Compound	Space group	System	Theory	Minimum Sb–N interatomic distance in charge state +1 [angstrom]	Sb displacement from the ideal lattice site, charge state +1 [angstrom]	Minimum Sb–N interatomic distance in charge state 0 [angstrom]	Sb displacement from the ideal lattice site, charge state 0 [angstrom]	Minimum Sb–N interatomic distance in charge state -1 [angstrom]	Sb displacement from the ideal lattice site, charge state -1 [angstrom]
orthorhombic Si₂CN₄	Aea2, orthorhombic	Sb substitutional on C	DD-RSH-CAM	1.94	1.44	1.93	1.05	1.88	0.93